DFT results

We ran r2SCAN+rVV10 on Hf2Te3 [C2/m] and found that its mean atoms-in-molecules (AIM) charge on Hf is 1.57 e and its mean atoms-in-molecules (AIM) charge on Te is -1.05 e.

We ran r2SCAN meta-GGA on Zr2GeN [P63/mmc] and found that its mean atoms-in-molecules (AIM) charge on Zr is 1.60 e, its mean atoms-in-molecules (AIM) charge on Ge is -1.23 e and its mean atoms-in-molecules (AIM) charge on N is -1.97 e.